Simulation summary

- Cl3Cs2I3Mg2 (Pm): PBEsol formation energy -1.74 eV/atom
- InTe (P63/mmc), two-dimensional (2D) nanosheet, 1 ML: LDA (remark: doubtful: it includes the strain energy of another functional's geometry) formation energy -0.22 eV/atom
- NbWSe4 (Cm), sheet, 1 layer: MACE-MPA-0 (machine-learned potential) (remark: doubtful: it includes the strain energy of another functional's geometry) formation energy -0.73 eV/atom
- Cd2HgSe4Zn (Pc): r2SCAN (remark: doubtful: it includes the strain energy of another functional's geometry) formation energy -0.64 eV/atom
- GaInSeTe (R3m), two-dimensional (2D) nanosheet, 1 ML: PBE+D3 (remark: doubtful: it includes the strain energy of another functional's geometry) formation energy -0.39 eV/atom
- AgAu3Pd2 (C2/m): PBEsol formation energy -0.07 eV/atom
- CsF6TiTl (P3m1): WC (remark: doubtful: it includes the strain energy of another functional's geometry) formation energy -3.00 eV/atom
- Y3NiPd2Al3 (P-6): PBEsol formation energy -0.78 eV/atom
- AlAs4B3In4Sb4 (Imm2): PBE+D3(BJ) formation energy 0.24 eV/atom
- InGa2Al2As5 (Cm): PBE+D3(BJ) (remark: doubtful: it includes the strain energy of another functional's geometry) formation energy -0.31 eV/atom
- Mo3O12W (Cm), two-dimensional (2D) nanosheet, 1 ML: PBE (remark: doubtful: it includes the strain energy of another functional's geometry) formation energy -1.95 eV/atom
- Ga2O3 (R-3): PBE (remark: doubtful: it includes the strain energy of another functional's geometry) formation energy -1.71 eV/atom; vs expt.: Ga2O3 (C2/m): formation enthalpy -1080 kJ/mol (298 K)